Crystal, Space group, Case, Theory, Result
Ge3 N8 Si2 Sn1, Pm, -, DFT-PBE, lattice constant a 8.060 Å; lattice constant b 3.108 Å; lattice constant c 8.149 Å
Ga2 Li3, R-3m, "(0001) surface plane, film 9.2 angstroms in thickness", DFT (r2SCAN), density of states within about 0.2 eV of the Fermi level 0.403 states/eV per atom